With RPBE on r²SCAN geometries, we obtain for vacancy-assisted germanium migration in AlIr (Pm-3m, cubic) (on Ir's site, paired with a vacancy of Ir) (remark: the same calculation in r2SCAN missed its lab check; an upper bound) a diffusion activation energy at constant vacancy concentration of 4.07 eV. Calculations on Y migration by the vacancy mechanism in RuTi (Pm-3m) (starting from Y on Ru's site and a vacancy of Ru, whose lowest pair has Y moved to Ti's site) with optB86b-vdW on r²SCAN geometries (remark: the same calculation in r2SCAN missed its lab check; a structure wasn't relaxed in its final electronic state; may not be converged with the cell's size; an upper bound) yield a diffusion activation energy at constant vacancy concentration of 3.28 eV.